Within DFT (r2SCAN), a Sb$_{\mathrm{Sn}}$ center in SnCd$_{2}$SiO$_{6}$ (space group R3, rhombohedral) (1/4 substitution) is found to have a lattice parameter a of 5.213 Å, a lattice constant c of 15.00 Å, a mean dopant-site bond length (CN = 6) of 2.017 Å and a ΔV/V (per-atom volumes) of 1.307 %. Within PET-MAD-S 1.6 (machine-learned potential), a Cu$_{\mathrm{Pt}}$ center in InPdPtY (space group F$\bar{4}$3m, cubic) (1/8 substitution) is found to have a substitution energy E$_{sub}$ of 1.48 eV. The (11-20) surface of Ti2NSb (space group P63/mmc) (8.0 Å film) was studied in DFT (LDA) (remark: doubtful: it includes the strain energy of another functional's geometry), where its surface energy γ equals 1.76 J/m2. A H$_{\mathrm{i}}^{×}$ center in Ag$_{2}$LaSrGe$_{2}$ (space group P$\bar{3}$m1, trigonal) (calculated in a cell of 24 atoms) was studied in DFT (r2SCAN), where its max. displacement of host atoms equals 0.114 Å. Within DFT-PBEsol, a (001) film of Pd4Au5 (about 12 Å thick ({100} on the underlying cubic axes), with Cu for the outermost Au) is found to have a mean nearest-neighbour (NN) spacing of 2.721 Å, a geometric thickness (center to center of the outermost atoms) of 9.771 Å and a distance from a substituent to the closest unsubstituted atom of the slab of 2.629 Å. The (010) surface plane of AlGa$_{2}$NAs$_{2}$ (space group Cm, monoclinic) (film thickness 5.6 Å) was studied in DFT-PBEsol, where its electron affinity (EA) equals 4.61 eV. Within DFT (r2SCAN), Al$_{2}$Sr$_{3}$As$_{4}$ (space group C2/m, monoclinic) is found to have a direction-averaged hole mass m$_{h}$ (harmonic mean) of 0.478 m0. Within hybrid DFT (HSE06), CrTi$_{3}$C$_{4}$ (space group R$\bar{3}$m, rhombohedral) is found to have a mean density of states in a window of roughly ±0.4 eV centred on E$_{F}$ of 0.201 states/eV per atom, a near-E$_{F}$ spin polarization of 50.89 % and a largest atomic spin magnetic moment of 2.180 μB. A neutral Se vacancy (next to 3 Zr) in LiZrMn2Se6 (space group P-3m1) (30-atom cell, from the pure elements) was studied in r2SCAN+rVV10, where its E$_{form}$ equals 3.30 eV. Within DFT-PBEsol, Ge substituting for Si (site 5 of 5) in Ti3Si5C8 (space group Cm) (1 in 10) is found to have a substitution energy E$_{sub}$ of 1.36 eV. A neutral Ge-on-Sn antisite in GeSiCSn (space group I212121) (32-atom cell, from the pure elements) was studied in DFT (r2SCAN), where its E$_{form}$ equals -0.26 eV. The (010) surface of Al4GaP3As2 (space group Cm) (3.9 Å film) was studied in DFT (r2SCAN), where its calculated band-gap energy equals 2.47 eV. A Pd$_{\mathrm{Sn}}^{×}$ center (5-fold site) in Sn$_{3}$Pd$_{4}$ScBa$_{2}$ (space group P$\bar{4}$m2, tetragonal) (30-site supercell, all Δμ = 0 relative to the elemental phases) was studied in PET-OMat-S (machine-learned potential), where its E$_{form}$ equals 1.00 eV. Within optB88-vdW, Au$_{6}$CdMg$_{9}$ (space group P$\bar{3}$1m, trigonal) (widely separated impurity pair) (remark: doubtful: it includes the strain energy of another functional's geometry) is found to have a pair interaction energy (negative = attractive) of -0.014 eV. Within DFT-PBEsol, neutral antisite vanadium on the Si sublattice (9-fold site) in VTaSi (space group P$\bar{6}$2m, hexagonal) (calculated in a cell of 27 atoms) is found to have a mean density of states in a window of roughly ±0.4 eV centred on E$_{F}$ of 0.795 states/eV per atom, a net spin magnetisation per cell of 0.000 μB and a largest atomic spin magnetic moment of 0.000 μB. A neutral As-on-Al antisite (site 5 of 5) in Al5As3Sb2 (space group R3m) (40-atom cell, from the pure elements) was studied in optB86b-vdW (remark: doubtful: it includes the strain energy of another functional's geometry), where its E$_{form}$ equals 1.94 eV. Ni$_{4}$CuPt$_{2}$Rh (space group I4/mmm, tetragonal) was studied in LDA+SOC, where its net spin moment equals 0.04 μB per atom. Within DFT-PBEsol, the (100) surface of RhAl8 (space group I4/mmm) (12.6 Å film) is found to have a mean density of states in a window of roughly ±0.2 eV centred on E$_{F}$ of 0.472 states/eV per atom. Within hybrid DFT (HSE06), an In$_{\mathrm{Rh}}$ center in Rh$_{3}$W (space group P6$_{3}$/mmc, hexagonal) (1/18 substitution) is found to have a substitution energy E$_{sub}$ of 1.05 eV. Within DFT-PBEsol, LaSnO (space group P4/nmm) is found to have a formation enthalpy of -2.25 eV per atom. Within MACE-MPA-0+D3(BJ) (machine-learned potential), an ultrathin sheet of Ca$_{2}$SCl$_{2}$ (space group R$\bar{3}$m, rhombohedral) (layer count 2) is found to have a cleavage energy E$_{cl}$ of 0.22 J/m2. Within hybrid DFT (HSE06), a Ta$_{\mathrm{Ru}}^{×}$ center in Al$_{3}$RuTa$_{2}$ (space group P6$_{3}$/mmc, hexagonal) (calculated in a cell of 36 atoms) is found to have a mean density of states in a window of roughly ±0.4 eV centred on E$_{F}$ of 0.488 states/eV per atom. Within PET-MAD-S 1.6 (machine-learned potential), the (100) surface plane of BiRhSr (space group P2$_{1}$/m, monoclinic) (film thickness 10.9 Å) is found to have a surface energy γ of 0.52 J/m2. Within MACE-MPA-0 (machine-learned potential), the (10$\bar{1}$0) surface plane of NaKRbSb (space group P$\bar{3}$m1, trigonal) (film thickness 14.6 Å) is found to have a surface energy γ of 0.39 J/m2. A neutral Cu interstitial in CaRuO4 (space group I41) (24-atom cell, from the pure elements) was studied in r2SCAN+rVV10 (remark: doubtful: it includes the strain energy of another functional's geometry), where its E$_{form}$ equals 0.55 eV. An ultrathin sheet of Ga$_{2}$S$_{3}$ (gallium(III) sulfide) (space group Cmc2$_{1}$, orthorhombic) (layer count 2) was studied in HSE06+D3, where its calculated band-gap energy equals 2.94 eV. Measurements on bulk Ga2S3 (Cc) find a band gap of 3.2 eV. A V$_{\mathrm{Sn}}^{×}$ center (site 2 of 3) in Sn$_{4}$Au$_{3}$Ba$_{2}$As (space group P$\bar{4}$m2, tetragonal) (30-site supercell, all Δμ = 0 relative to the elemental phases) was studied in hybrid DFT (HSE06) (remark: doubtful: it includes the strain energy of another functional's geometry), where its E$_{form}$ equals 1.02 eV. Within DFT-PBEsol, RuNiLaBaO$_{6}$ (space group I$\bar{4}$, tetragonal) (remark: doubtful: the moment doesn't fit the electron count, so bands are partly filled on this k-mesh) is found to have a mean density of states in a window of roughly ±0.4 eV centred on E$_{F}$ of 0.376 states/eV per atom, a near-E$_{F}$ spin polarization of 25.12 % and a largest atomic spin magnetic moment of 1.609 μB. BeMg$_{2}$S$_{2}$Se (space group I4mm, tetragonal) was studied in DD-r2SCANH, where its calculated band-gap energy equals 3.15 eV. Within N12, the (100) surface plane of AlCr$_{5}$ (space group Cmmm, orthorhombic) (film thickness 8.2 Å) (remark: doubtful) is found to have a mean density of states in a window of roughly ±0.2 eV centred on E$_{F}$ of 1.002 states/eV per atom, a near-E$_{F}$ spin polarization of 1.89 % and a largest atomic spin magnetic moment of 1.390 μB. A V$_{\mathrm{K}}^{×}$ center in KBC$_{4}$N$_{4}$ (space group I4$_{1}$/a, tetragonal) (calculated in a cell of 40 atoms) was studied in DFT (r2SCAN), where its net spin magnetisation per cell equals 1 μB and its largest atomic spin magnetic moment equals 0.034 μB. Within rev-vdW-DF2, S substituting for Se (site 1 of 3) in monoclinic As2Se3 (space group P21/c) (1 in 24) is found to have a calculated width of the largest electronic gap close to E$_{F}$ of 1.254 eV and a calculated gap between the highest occupied and lowest unoccupied levels of 1.254 eV. Experiment gives undoped As2Se3 (monoclinic, P21/c) an optical gap of 2.0 eV (single crystal, 10 K, direct-transition fit to absorption edge).